Interstitial P in orthorhombic YF3 (Pnma) was studied in r2SCAN (remark: this charge state isn't settled), where its closest phosphorus–yttrium distance, charge state -5 equals 2.67 Å.